DFT-LDA run on InGa3As4 (Pmm2), +1% biaxial strain in the (010) plane finished: energy relative to the unstrained cell = 2.100 meV/atom, mean in-plane stress, positive in tension = 1.370 GPa
DFT (r2SCAN) run on HfZrTa2Si2 (I4mm) finished: volume = 18 Å³ per atom